- ZnAcPO(100) slab (space group P4/nmm, no. 129), 10.2 Å film: HSE06 hybrid DFT mean distance to the nearest neighbour 2.395 Å, distance between the film's outermost nuclei 8.287 Å, shortest distance between two atoms 2.328 Å
- Sn2Pt3(001) slab (space group Pnma, no. 62), 8.8 Å film: DFT (PBEsol) work function 4.92 eV
- InBaLiCl6 (space group P312, no. 149), neutral native Cl interstitial (Cl_{i}), 27-atom cell, from the pure elements: r2SCAN meta-GGA defect formation energy 0.67 eV
- AlGa2InAs4 (space group I-4, no. 82): PET-OMat-S+D3(BJ) (machine-learned potential) volume 24.2 Å³ per atom
- Ni5Pt2(100) slab (space group C2/m, no. 12), 7.9 Å film: r2SCAN meta-GGA net moment 0.75 μB per atom
- In4Pd5Sc (space group P4/mmm, no. 123), neutral missing Pd atom (v_{Pd}) (site 1 of 3), 40-atom cell, from the pure elements: r2SCAN meta-GGA defect formation energy 0.93 eV
- NiSe (space group R-3m, no. 166), Cu-on-Ni substitution (Cu_{Ni}), 1 in 14: HSE06+D3(BJ) density of states within about 0.4 eV of the Fermi level 0.472 states/eV per atom
- PtPS(110) slab (space group P213, no. 198), 8.2 Å film: rev-vdW-DF2 work function 5.42 eV